Conduction electrons in MgZnTe2 (R3m) was studied in r2SCAN with spin–orbit coupling, where its Seebeck coefficient at 300 K (doping 1e+18 per cm³) equals -253 μV/K, its Seebeck coefficient at 300 K (doping 1e+19 per cm³) equals -94 μV/K and its Seebeck coefficient at 300 K (doping 1e+20 per cm³) equals -28 μV/K.
Within HSE06 with spin–orbit coupling, holes in SrCaF4 (R-3m) is found to have a Seebeck coefficient at 300 K (doping 1e+18 per cm³) of 760 μV/K, a Seebeck coefficient at 300 K (doping 1e+19 per cm³) of 562 μV/K, a Seebeck coefficient at 300 K (doping 1e+20 per cm³) of 364 μV/K and a Seebeck coefficient at 300 K (doping 1e+21 per cm³) of 175 μV/K.